{"compound": "amorphous SiO2 with a surface OH density of 4.1 nm⁻²", "system": "etch step (*O)2SiF2 + CHF3(g) → (*O)SiF3 + *OCHF2 (CHF3 breaking the Si-O back bond; once the site has reacted with 1 HF), at the silicon atom that originally has 1.57 and 1.58 Å Si-F bonds and 1.60 and 1.61 Å Si-O bonds, losing the 1.61 Å bond, 1.45 nm² per cell", "method": "RPBE//r2SCAN+rVV10", "remark": "r2SCAN+rVV10 missed its lab check on barriers; one patch of a glass that a learned potential made; one site of one small amorphous model; the saddle may be that of another motion; the surface is metastable, as it has a lower form", "energy barrier from the adsorbed reactants to the transition state [eV]": 2.67, "energy of the transition state with respect to the infinitely separated reactants [eV]": 2.81, "reverse barrier height [eV]": 2.71, "Ea,overall (largest value of later-state energy minus earlier-state energy) [eV]": 2.81}
{"compound": "NH3 on W(110)", "system": "surface cell area 1.14 nm²", "method": "r2SCAN+rVV10//rev-vdW-DF2", "remark": "at best metastable in rev-vdW-DF2; the program warned about an electronic state", "average chemisorption or physisorption energy per adsorbate at 8.8 per nm², negative if bound [eV]": -0.63}
{"compound": "clean MgO(100) surface", "system": "surface Mg atom (bonded to 5 O, and to O of the adsorbate; level with the adsorbate-free surface's top heavy atom; one of 2 alike) beside intact adsorbed H2O2, surface coverage 0.71 nm⁻²", "method": "PBEsol ΔSCF on r2SCAN+rVV10 geometries", "remark": "its calibration, in a metal, may not carry over", "Mg 2p3/2 core-level binding energy (CLBE, from the surface's pre-adsorption vacuum level, aligned to one measured peak) [eV]": 53.82}
{"compound": "glassy InGaZnO4", "system": "O atom (bonded to 1 Ga and 2 Zn; 2.77 Å from the defect) at an O vacancy holding two H (charge +2; as one H on metal and a hydroxyl; the missing O was bonded to 3 In and 1 Zn; nearest metals In at 1.8 Å, Zn at 2.0 Å, In at 2.4 Å, In at 2.6 Å and Ga at 3.5 Å)", "method": "HSE06 on r2SCAN geometries", "remark": "such values missed their lab check; a learned potential made the glass; includes a lasting rearrangement of the glass", "¹⁷O quadrupole coupling C_Q (eQV_zz/h) [MHz]": 5.48}
{"compound": "the aqueous reaction H2O + Ge(OH)3(SiH3) → Ge(OH)4 + SiH4", "system": "undissociated molecules at 1 mol/L in pure water, no explicit solvent", "method": "ωB97M-V/C-PCM//B3LYP-D4", "remark": "checked against only a few measurements", "ΔG of reaction (25 °C) [kJ/mol]": -35.8}
{"compound": "amorphous hydrogenated silicon carbonitride (a-SiCN:H) containing 39 at.% hydrogen (Si36N22C28H54 model)", "system": "reaction Si-H + HF → Si-F + H2 of one molecule with one Si-H bond, scissile bond 1.49 Å, one site picked for a low-lying TS, Si reaction center bound to 1 H, 2 N and 1 C, departing H bound to 1 Si", "method": "PBE0-D3(BJ) on r2SCAN+rVV10 geometries", "remark": "the glass is a bond-switching model; the highest of 2 saddles", "calculated transition-state band gap at Γ [eV]": 4.75}
{"compound": "interstitial H at the metastable form of the coincidence interface of Al-terminated θ-CuAl2(001) with N-terminated WC-type TaN(0001)", "system": "area per solute 1.08 nm², supercell with 3:15 surface cells, rotation angle 15°, in-plane strains in TaN of 0.1% and -3.7%", "method": "DFT-r2SCAN", "remark": "this method missed its lab check; an idealized interface, with no sites tried inside the TaN; the clean interface may be only metastable; a lower structure may exist; the fracture surfaces are metastable; the conductor would break within itself first", "ΔW_sep per solute atom (Rice-Wang), solute on the CuAl2 fracture surface, negative for embrittlement [eV]": -0.08, "change in interfacial work of separation ΔW_sep per area, solute on the CuAl2 side after fracture [J m-2]": -0.01}
{"compound": "the reaction SiHF* → SiH* + F* on Ir(211)", "method": "RPBE//rev-vdW-DF2", "barrier height from the adsorbed reactant to the transition state [eV]": 1.21}
{"compound": "the reaction SiFI* → SiF* + I* on Si-terminated C49-TiSi2(021) (axes a < c < b)", "method": "harmonic transition-state theory on rev-vdW-DF2", "remark": "this method missed its lab check on barriers; the saddle has no imaginary mode on a rigid slab; the surface itself rearranges; the barrier may be too low, as DFT didn't follow the whole path", "log10 of the forward rate constant in s⁻¹ at 200 °C": 11.9, "log10 of the forward rate constant in s⁻¹ at 300 °C": 12.0, "log10 of the forward rate constant in s⁻¹ at 400 °C": 12.1, "log10 of the reverse rate constant in s⁻¹ at 300 °C, per site at unit coverages": 5.3}
{"compound": "gaseous MoOS", "system": "name: oxosulfidomolybdenum", "method": "r2SCAN-D4//ωB97X-D3(BJ)", "remark": "not checked against measurements", "vertical ionization energy [eV]": 8.47, "first adiabatic ionization energy [eV]": 8.34, "electron affinity (vertical) [eV]": 2.01, "electron affinity E(optimized neutral) − E(optimized anion) [eV]": 2.30, "vertical electron detachment energy of the anion [eV]": 2.59}
{"compound": "surface reaction Ti(NH3)Cl_ads → Ti(NH3)_ads + Cl_ads on TiN(100), N/Ti termination", "method": "rev-vdW-DF2", "remark": "this method missed its lab check; the top lies below the separated reactants or products", "barrier height from the adsorbed reactant to the transition state [eV]": 0.86}
{"compound": "single In adatom on a free-standing pristine 1H-WSe2 monolayer", "method": "RPBE on r2SCAN+rVV10 geometries", "remark": "not checked against measurements", "energy barrier for passing through the monolayer from the landing site [eV]": 5.81}
{"compound": "Co at the Σ19 (331) symmetric tilt boundary about the [1-10] axis in fcc Cu", "system": "1 solute atom per 1.11 nm²", "method": "DFT-r2SCAN", "remark": "only its sign was checked against measurements", "Rice-Wang change in cleavage work per impurity atom (negative when embrittling), impurity at its minimum-energy site on either cleaved surface [eV]": -0.01, "W_sep(segregated) − W_sep(clean), solute at the lowest-energy site on either fracture surface [J m-2]": 0.00}
{"compound": "amorphous In-Ga-Zn oxide (In:Ga:Zn = 5:1:3)", "system": "In atom (bonded to 6 O; 2.69 Å from the defect) (the lower in shift of 2 such) at interstitial H (charge +1; as a hydroxyl; nearest metals Zn at 2.2 Å, Ga at 2.5 Å, In at 2.7 Å, In at 2.7 Å and In at 2.7 Å)", "method": "DFT-r2SCAN", "remark": "not checked against measurements; a learned potential made the glass; the structure isn't a minimum in HSE06; without the cell's charged background, about 0.2 eV higher per unit of positive charge; with the core hole its sign may differ", "initial-state In 1s core-level binding energy shift relative to the In average in the defect-free film [eV]": -0.13, "In 1s binding energy shift in the initial-state approximation, relative to the same atom without the defect [eV]": 0.28}
{"compound": "otherwise Cl-covered Si(001) with a (2×1) reconstruction", "system": "reaction AsH3(g) → AsH2* + H* (dissociative adsorption) at the two atoms of one dimer (bare Si and bare Si), 2.36 nm² surface cell", "method": "transition-state theory on HSE06-D3(BJ)//r2SCAN+rVV10 with a CCSD(T) cluster correction", "remark": "r2SCAN+rVV10 missed its lab check on barriers", "common logarithm of the barrier-crossing frequency per free site, in s⁻¹, from the gas at 1 Torr and 800 °C": 4.4, "common logarithm of the barrier-crossing frequency per free site, in s⁻¹, from the gas at 1 Torr and 1000 °C": 4.1, "log10[k(400 °C)/s⁻¹], starting from the adsorbed state": 7.8, "log10[k(600 °C)/s⁻¹], starting from the adsorbed state": 8.9, "log10[k(800 °C)/s⁻¹], starting from the adsorbed state": 9.6, "log10[k(1000 °C)/s⁻¹], starting from the adsorbed state": 10.1}
{"compound": "BO + H channel of gas-phase B(O)H dissociation", "method": "CCSD(T)//ωB97X-D3(BJ)", "remark": "not checked against measurements", "bond strength (BDE, 0 K) [eV]": 4.74}
{"compound": "Ge", "system": "Zn_Ge defect, ground-state configuration in each charge state", "method": "DD-r2SCAN", "principal value of the isotropic elastic dipole tensor, P, for q = -2 and EF = E_VBM (positive = expansive) [eV]": 0.9}
{"compound": "bcc Mo(110) / D022 Al3Ta(112) junction", "system": "listed bottom to top, 12:3 surface-cell match, strain ≤ 1%, close-packed rows parallel", "method": "DFT-PBEsol", "remark": "the same calculation in r2SCAN missed its lab check; an idealized interface", "work of adhesion of Al3Ta on Mo [J m-2]": 4.46}
{"compound": "monoclinic HfO2", "system": "F_O–C_O, charge +2, spin 1/2, on the O site with 3 Hf at a mean 2.08 Å and the O site with 3 Hf at a mean 2.08 Å, about C1 symmetry, nucleus: Hf with 5 O at 2.09 to 2.16 Å, 1 C at 2.20 Å and 1 F at 2.25 Å, 2.2 Å from the atom with the most spin", "method": "DFT-HSE06", "remark": "the isotropic part lacks core polarization", "principal component of A(¹⁷⁷Hf) with the smallest absolute value [MHz]": -1.63, "¹⁷⁷Hf principal hyperfine coupling constant (middle by magnitude) [MHz]": -2.73, "principal component of A(¹⁷⁷Hf) with the largest absolute value [MHz]": 10.3}
{"compound": "gaseous SiCl2(OH)2⁻", "system": "doublet, anion of: dichlorodihydroxysilane", "method": "ωB97X-D3(BJ)", "center-to-ligand d_min(Si–Cl) [Å]": 2.178, "maximum Si–Cl distance (central atom to ligand) [Å]": 2.501, "centre-to-ligand Si–O distance [Å]": 1.671, "angle subtended at Si by two Cl atoms [degrees]": 168, "smallest Cl–Si–O bond angle [degrees]": 89, "θ_max(Cl–Si–O) [degrees]": 97}
{"compound": "wurtzite GaN with Lu on 33.3% of the cation sites", "system": "(0001) film at 0% biaxial strain, one quasi-random Ga32Lu16N48 cell", "method": "r2SCAN+rVV10", "remark": "not checked against measurements", "kt^2 [%]": 10.7}
{"compound": "AlH3(N(CH3)3) adsorbed at the Al/Rh-terminated (110) face of RhAl", "method": "detailed balance with unit sticking on optB88-vdW//rev-vdW-DF2", "remark": "the same calculation in rev-vdW-DF2 missed its lab check on binding energies", "log10 k_des(200 °C) in s⁻¹": -14.4, "log10 k_des(300 °C) in s⁻¹": -9.0, "log10 k_des(400 °C) in s⁻¹": -5.1}
{"compound": "peroxide O-O bond arising from self-trapping of holes (net charge +2) in amorphous In-Ga-Zn-O with [In]:[Ga]:[Zn] = 1:1:2", "system": "localized within a few Å of a VBM O site, initial d(O–Zn) = 1.88, 1.90, 1.91 Å, EF = E_CBM, vs. the pristine film", "method": "HISS", "remark": "a learned potential made the glass; not checked against measurements, and a related check on crystals missed; one site in one model; includes a lasting rearrangement of the glass", "formation energy in charge state +2 [eV]": 4.62}
{"compound": "Mo2N", "space_group": "I41/amd", "method": "PBEsol + non-self-consistent spin-orbit coupling on rescaled r2SCAN geometries", "remark": "not checked against measurements", "bulk Sharvin conductance per unit area in the [110] direction at 300 K [×10¹⁵ S/m²]": 0.920}
{"compound": "missing oxygen atom in amorphous Ga-Zn oxide with an Ga-to-Zn atomic ratio of 5:1", "method": "HSE06 (relaxed in HSE06)", "remark": "a learned potential made the glass; probably too shallow; leaves out levels buried in the valence band", "site-to-site spread (SD) of the occupied defect Kohn-Sham eigenvalue, charge state 0 [eV]": 0.32}
{"compound": "m-Hf0.5Zr0.5O2 (space group P21/c) with substitutional Al at 3.12% and Ga at 3.12% of cation sites plus charge-compensating vacancies at 1.56% of O sites", "system": "unstressed, disorder represented by a single Hf15Zr15AlGaO63 quasirandom cell", "method": "r2SCAN+rVV10", "ECN(Al)": 5.6, "mean bond length around Al [Å]": 1.952, "ECN(Hf)": 6.6, "mean bond length around Hf [Å]": 2.123, "ECN(Zr)": 6.5, "mean bond length around Zr [Å]": 2.129}
{"compound": "RuH2(PF3) adsorbed on Ru(0001)", "method": "rev-vdW-DF2", "remark": "this method missed its lab check", "ΔE_form (ref. Ru(s), HF(g), PH3(g), H2(g)) [eV]": -2.32}
{"compound": "Al_6 cluster on a 1T-PtSe2 monolayer", "system": "lowest-energy structure found, unreacted with the surface", "method": "rev-vdW-DF2", "remark": "the same calculation in r2SCAN+rVV10 missed its lab check; a larger cell may hold a lower, longer shape; rests on an intact structure that is metastable against reacting with the surface", "per-atom dissociation energy of the supported cluster into isolated adatoms [eV]": 0.36, "binding energy of one atom to the rest of the adsorbed cluster, relative to an isolated adatom (positive if bound) [eV]": 0.58, "per-atom energy with the bulk metal as zero [eV]": 0.95, "per-atom atomisation energy of the adsorbed cluster into gas-phase atoms, leaving the clean slab [eV]": 2.40, "dissociation energy into adsorbed 4-atom and 2-atom clusters [eV]": 0.91, "dissociation energy into adsorbed 3-atom and 3-atom clusters [eV]": 1.10}
{"compound": "CuAl", "space_group": "#12", "system": "Si_Cu defect, Cu sublattice 4i, first neighbor Al, first-neighbor distance 2.38 Å, cell choice β = 125°", "method": "DFT-r2SCAN", "remark": "not checked against measurements", "formation energy above that of the most favorable Si site, at the Cu-rich extreme where the formation energy of a native defect falls to zero [eV]": 0.98, "formation energy above that of the most favorable Si site, at the Al-rich extreme where the formation energy of a native defect falls to zero [eV]": 0.25, "formation energy above that of the most favorable Si site, for chemical potentials at the middle of their allowed range [eV]": 0.53}
{"compound": "pair of neutral Sc and Ni atoms in vacuum", "system": "pair energy minus the sum of the isolated-atom energies, lowest state found", "method": "scalar-relativistic Hartree-Fock", "remark": "not checked against measurements", "interaction potential at an internuclear distance of 0.5 Å [eV]": 1075.9, "interaction potential at an internuclear distance of 0.6 Å [eV]": 550.1, "interaction potential at an internuclear distance of 0.7 Å [eV]": 298.5, "interaction potential at an internuclear distance of 0.8 Å [eV]": 173.3, "interaction potential at an internuclear distance of 0.9 Å [eV]": 106.0, "interaction potential at an internuclear distance of 1 Å [eV]": 66.63}
{"compound": "ZrN", "space_group": "Fm-3m", "system": "Cl migration by the interstitial mechanism, at rest Cl takes a site of N and pushes that atom out, at the highest saddle for diffusion in three dimensions, Cl next to 4 Zr and 4 N, host N displaced off the lattice sites", "method": "DFT-r2SCAN", "lower local-mode energy ħω_⊥ of chlorine transverse to the path (frozen host) [meV]": 60, "ħω of Cl (stiffer of two modes perpendicular to the path, fixed host) [meV]": 60}
{"compound": "amorphous ternary oxide containing indium and gallium in a mole ratio of 2 to 1", "system": "In atom (with a share of the trapped electrons; neighbours O at 2.14, 2.18, 2.32, 2.33 and 2.36 Å; nearest metal Ga at 2.64 Å; 5.54 Å from the defect) at an O vacancy holding one H (charge -1; as H on metal; the missing O was bonded to 2 In and 1 Ga; nearest metals In at 1.8 Å, In at 2.2 Å, Ga at 2.9 Å, Ga at 3.2 Å and Ga at 3.2 Å)", "method": "LAK on r2SCAN geometries", "remark": "such values missed their lab check, which had only other elements; a learned potential made the glass; it may ionize in a larger cell; metals trap two of the electrons, and in HSE06 such forms are almost never as stable as charge +1", "¹¹⁵In quadrupolar coupling constant C_Q [MHz]": -331, "EFG asymmetry parameter η": 0.33}